DFT results

formula	case	method	remark	energy barrier of the proposed pathway from the adsorbed reactant [eV]
reaction W(CH3C(CH2)(CH3)N)((CH3)3CN)(N(CH3)2)2* → W((CH3)3CN)(N(CH3)2)2* + CH3C(CH2)(CH3)N* on W(110)	-	rev-vdW-DF2	this method missed its lab check; no saddle, as the path falls straight to the products	0.30
the reaction CHOH* → COH* + H* on Rh(211)	-	optB88-vdW//rev-vdW-DF2	the same calculation in rev-vdW-DF2 missed its lab check; no saddle, as the path falls straight to the products	0.53
Al(CH₃CH(CH₂)CH₃)(CH₃O)* → Al(CH₃O)* + CH₃CH(CH₂)CH₃* on the Al-terminated Al₃Ta(110) surface	-	RPBE//rev-vdW-DF2	no saddle, and the path may rise further	1.02
dissociation of adsorbed MoF₆ into adsorbed MoF₅ and F on H-precovered Mo(110) (10.7 H atoms per nm²)	1.12 nm² cell	r2SCAN+rVV10//rev-vdW-DF2	the same calculation in rev-vdW-DF2 missed its lab check on clean surfaces' barriers; a bond is so stretched that an adsorbate may be little more than its pieces; an adsorbed state may be short-lived; a ligand has nearly left the adsorbed molecule; the barrier may be too low, as DFT didn't follow the whole path; no saddle was found on the path	0.00